| formula | symmetry | functional | cell volume per atom [Å^3/atom] |
|---|---|---|---|
| Br6CsPb2Rb | #123 | MACE-MPA-0+D3(BJ) (machine-learned potential) | 41.7 |
| Cu3NiZr12 | #139 | MACE-MPA-0 (machine-learned potential) | 20.2 |